According to DFT-r2SCAN, Ag6 Sn1 Zn5 (P2/m) has a Fermi-level density of states g(EF) in the presence of SOC of 0.24 per eV per atom.